formula; space group; functional; result
NaCa2ScO4; Cm, no. 8; r²SCAN+rVV10; volume 12.5 Å³ per atom
LiNiSb; P-43m, no. 215; r²SCAN; "energy above competing phases 38 meV/atom; states at Fermi level 0.52 per eV per atom"